First-principles data

Formula; Symmetry; System; Theory; Remark; Result
amorphous In-Ga-Zn oxide (In:Ga:Zn = 2:1:3); -; "Zn atom (bonded to 4 O; 3.49 Å from the defect) at interstitial H (charge +1; as a hydroxyl; nearest metals In at 2.3 Å, Zn at 2.5 Å, In at 2.6 Å, Zn at 3.0 Å and In at 3.1 Å)"; HSE06 on r2SCAN geometries; "such values missed their lab check; a learned potential made the glass"; ⁶⁷Zn quadrupole coupling constant (C_Q) 34.8 MHz
model native oxide of Cu: Cu₂O(100), bridging OH coverage 5.6 per nm²; -; H2 adsorbed, 1.43 nm² cell; transition-state theory on rev-vdW-DF2//r2SCAN+rVV10; not checked against measurements; "log10 of the first-order rate constant for molecular desorption in s⁻¹ at 150 °C 12.5; log10 of the first-order rate constant for molecular desorption in s⁻¹ at 250 °C 12.4; log10 of the first-order rate constant for molecular desorption in s⁻¹ at 350 °C 12.4; log10 of the first-order rate constant for molecular desorption in s⁻¹ at 450 °C 12.3"
zircon-type hafnium(IV) silicate; -; point defect V_Si, net spin 4 μB at charge +2 and 3 μB at charge +1, in a metastable form at charge +1; r²SCAN; the same atoms are lower as another defect; "ΔQ (+2/+1) 5.40 amu^½ Å; maximum displacement of any atom between the q = +2 and q = +1 geometries 0.84 Å"
isolated neutral Mg–Tc diatomic system; -; lowest electronic state found, relative to the separate atoms; scalar-relativistic Hartree-Fock; not checked against measurements; "E_int at R = 1.8 Å 5.978 eV; E_int at R = 2 Å 3.379 eV; E_int at R = 2.2 Å 1.907 eV; E_int at R = 2.4 Å 1.131 eV"
one Mo atom on free-standing graphene with a Stone-Wales defect; -; at the transition state for passing through; r2SCAN+rVV10; -; "normal distance to the central plane of the 2D layer 0.87 Å; Mo Bader charge 1.43 e; μ_Mo (Hirshfeld) 0.15 Bohr magnetons; N↑ − N↓ 0 Bohr magnetons; closest Mo–C distance 1.97 Å; structural deformation energy of the sheet 9.57 eV"
an isolated pair of neutral In and W atoms; -; lowest electronic state found, head-on collision, by centre-of-mass energy; scalar-relativistic ωB97M-V; not checked against measurements; "turning-point distance for a collision energy of 300 eV 0.979 Å; turning-point distance for a collision energy of 1000 eV 0.738 Å; turning-point distance for a collision energy of 3000 eV 0.543 Å"
cubic Al₂Y; Fd3̄m; point defect Alᵢ; RPBE; the same calculation in r2SCAN missed its lab check on diffusion in compounds; "E_mig 0.21 eV; Ea of diffusion including the defect formation energy, stoichiometric compound at 300 °C 3.79 eV"
cubic IrAl; Pm3̄m; phosphorus trapped by the aluminum vacancy, P next to 8 Ir and 6 Al, including the vacancy's formation, P taken from P2 gas, removed Al referred to the pure element; r2SCAN+rVV10 on rescaled r2SCAN geometries; "not checked against measurements; the real crystal is probably full of vacancies, unlike this ideal one"; "energy of solution ΔE_sol (ZPE not included) 2.80 eV; ZPE-corrected solution energy (ZPE from r2SCAN) 2.80 eV"
Pnma Rh2Si(010) with one adsorbed O atom per cell; -; 80 Å² surface cell; r2SCAN + Boltzmann transport; "this method missed its lab check on pure metals; a wider cell would probably scatter more"; "diffusivity of surface scattering, 1 - p (0 if perfectly specular) 0.677; surface-scattering contribution to the resistivity–thickness product per surface, thick-film limit, averaged over current directions 15.92 μΩ cm nm; (ρ − ρ_bulk)·d per surface of a thick film, current parallel to [100] 21.64 μΩ cm nm; (ρ − ρ_bulk)·d per surface of a thick film, current parallel to [001] 10.19 μΩ cm nm; σ_diff per defect 18.9 Å²; defect-induced increase in the resistivity-thickness product, scaled to a defect density of 1 nm⁻² 4.45 μΩ cm nm"
non-crystalline Si₃N₄ with 4.3 surface NH₂ and 4.3 surface NH per square nanometer; -; "reaction [CH3O3S]* + Hf(NMe2)4 → NMe2* + [CH3O3S]Hf(NMe2)3 (Hf(NMe2)4 = tetrakis(dimethylamido)hafnium) at a full inhibitor layer of methanesulfonic acid (bound by MeSO3H + NH2* → CH3SO3* + NH3; 3.4 per nm²), less one molecule per cell,, 1.16 nm² cell"; optB88-vdW//r2SCAN+rVV10; "not checked against measurements; an unconfirmed saddle; its edge-sharing tetrahedra may be unusually reactive; one patch of a glass that a learned potential made; the slab has a lower form"; "apparent barrier (transition state vs. separated reactants) 0.62 eV; activation barrier relative to the adsorbed state 1.83 eV"
clean Si(111)-2×2 with adatoms; -; band of the umbrella of BH3 bonded to Si (one mode per cell) at the reacting site after the step B2H6(g) → BH3* + BH3(g) (at an adatom and the nearest rest atom (bare Si and bare Si)), 1.5 nm² cell; GGA-PBEsol; "not checked against measurements; the product may have lower forms; rough, from few k-points"; sum of the two in-plane components of the infrared intensity per cell 0.2 km/mol
Sn substituting for Ni at the Σ5 (310)[001] symmetric tilt grain boundary in NiAl with the CsCl structure; -; substituting for Ni 2.0 Å from the boundary plane, one solute atom per 0.78 nm²; r²SCAN; not checked against measurements; segregation energy relative to a substitutional site in bulk NiAl (negative = favorable segregation) -0.70 eV
OSG (SiCOH) with one methyl group per Si atom (modeled as Si₂₂C₂₂O₃₃H₆₆); -; reaction Si-CH3 + HF → Si-F + CH4 of one molecule with one Si-CH3 bond, at one 1.85 Å bond picked for a low transition state, with the attacked Si bonded to 2 O and 2 C, and the leaving C to 3 H and 1 Si at angles of 111°, 111° and 113° to the bond, in the product; r2SCAN+rVV10; the glass is a bond-switching model; Si–F distance (attacked atom to the molecule's F) 1.60 Å
wurtzite GaN doped with Ge (12.5% of cation sites), charge-compensated by cation vacancies (4.17% of cation sites); -; stress-free, one quasi-random Ga40Ge6N48 cell; LDA; not checked against measurements; "static relative permittivity εr normal to c at constant strain 9.99; static dielectric constant along c at fixed strain 11.02"
hydroxylated (1̄11)-oriented monoclinic HfO₂ surface with 2.3 × 10¹⁴ terminal and 2.3 × 10¹⁴ bridging OH per cm²; -; "band of the bend of OH bonded to two Hf (the 3rd highest in wavenumber of 4 such; one mode per cell) at the reacting site after the step O-H* + Hf(OMe)4 → O-Hf(OMe)3* + MeOH, 1.3 nm² cell"; rev-vdW-DF2; "such values missed their lab check in r2SCAN+rVV10; the product may have lower forms"; ω_harm 853 cm-1
a-SiO₂ (4.1 OH/nm²); -; etch step (*O)3SiCl + HCl(g) + H2O(g) → (*O)2SiCl2 + *OH + H2O(g) (HCl breaking the Si-O back bond, with H2O as the proton's relay), at the Si that starts bonded to O at 1.60, O at 1.62, O at 1.64 and Cl at 2.04 Å, whose 1.64 Å bond breaks, 1.45 nm² cell; HSE06-D3(BJ)//r2SCAN+rVV10 with a CCSD(T) cluster correction; "not checked against measurements; one patch of a glass that a learned potential made; one site of one small amorphous model; the reference surface relaxed to a lower form; the surface is metastable, as it has a lower form"; "simultaneous adsorption energy of both reactant molecules (below zero when bound) -0.88 eV; energy of reaction for infinitely separated reactants and products -0.79 eV; reaction energy ΔEr (free reactants to adsorbed products, desorption excluded) -1.51 eV; desorption energy of the gas-phase product 0.72 eV"
(001)-oriented o-Hf₀.₅Zr₀.₅O₂ (Pca2_1) between two shorted LaNiO₃(001) electrodes terminated by NiO₂ planes; -; 8 cation planes thick, ordered alloy, cubic perovskite LaNiO3 strained to fit the film, abrupt single-domain model, polarization counted from cubic fluorite, at the interface that the polarization points toward; r2SCAN+rVV10; "not checked against measurements; the electrode is strained by up to 6.2%; an electrode reconstructed"; "areal density of O(film)–Ni(electrode) contacts 7.6 per nm²; length of the shortest contact between oxygen in the film and nickel in the electrode 1.86 Å; average O(film)–Ni(electrode) contact distance 1.86 Å; areal density of Hf(film)–O(electrode) contacts 11.4 per nm²; length of the shortest contact between hafnium in the film and oxygen in the electrode 2.26 Å; average Hf(film)–O(electrode) contact distance 2.34 Å"
elementary step SiHCl₂* + * → SiCl₂* + H* on Cu(111); -; -; harmonic transition-state theory on RPBE//rev-vdW-DF2; -; "base-10 logarithm of the forward reaction rate constant in s⁻¹ at 200 °C 11.2; base-10 logarithm of the forward reaction rate constant in s⁻¹ at 300 °C 11.6; base-10 logarithm of the forward reaction rate constant in s⁻¹ at 400 °C 11.9; common logarithm of the rate constant of the back reaction in s⁻¹ per site, at 300 °C and unit coverages 10.8"
amorphous InGaZnO_x (In/Ga/Zn molar ratio 1/1/4); -; Zn atom (bonded to 4 O at 1.95 to 2.00 Å), defect-free, quenched sample 3; r²SCAN; "such values missed their lab check; a learned potential made the glass"; "⁶⁷Zn quadrupole coupling constant (C_Q) 12.2 MHz; ηQ 0.69"
low-density a-InGaZnO₄ model with ρ = 5.53 g·cm⁻³; -; "In atom (bonded to 6 O; to 5 O without the defect; 3.19 Å from the defect) at an O vacancy holding one H (charge +1; as H on metal; the missing O was bonded to 2 In and 1 Zn; nearest metals In at 1.9 Å, In at 2.0 Å, In at 3.2 Å, Zn at 3.4 Å and In at 3.4 Å)"; LAK on r2SCAN geometries; "such values missed their lab check, which had only other elements; a learned potential made the glass; includes a lasting rearrangement of the glass"; ¹¹⁵In quadrupolar coupling constant C_Q -391 MHz
rhombohedral dibarium nitride (Ba₂N); R3̄m; r2SCAN structure; HSE; without dispersion, so weakly bound layers or chains may lie too far apart; "ρ₀λ product along a (constant mean free path approximation) 29.4 ×10⁻¹⁶ Ω m²; resistivity–mean free path product for transport along c, constant-λ approximation 789 ×10⁻¹⁶ Ω m²; ρ×λ figure of merit (constant mean free path, from the isotropic average of the conductivity tensor) 43.2 ×10⁻¹⁶ Ω m²"
O-site F in amorphous Ga-Zn mixed oxide ([Ga]:[Zn] = 2:1); -; at an O site originally bonded to Ga at 1.87 Å, Ga at 1.90 Å, Ga at 1.94 Å, Fermi level at the conduction band minimum, against ½F2 and ½O2; HSE06 (relaxed in HSE06); "a learned potential made the glass; not checked against measurements; one site in one model"; "E_form, charge state +1 0.83 eV; E_form, charge state -1 0.51 eV"
CoCl2(10-14); -; reaction Co(NH3)2* + 2 Cl* → Co vacancy + CoCl2(NH3)2(g) at a top Co atom (originally bonded to 5 Cl), 1.49 nm² cell; HSE06-D3(BJ)//r2SCAN+rVV10; "not checked against measurements; another spin state is close in energy"; energy required for desorption of the etch product 2.52 eV
formation of 2 O* from surface-bound O₂ on the (0001) facet of Ru with 1.3 Cp rings per nm² already adsorbed; -; 1.59 nm² cell; rev-vdW-DF2; this method missed its lab check on clean surfaces' barriers; reverse activation barrier from the separately adsorbed products 3.71 eV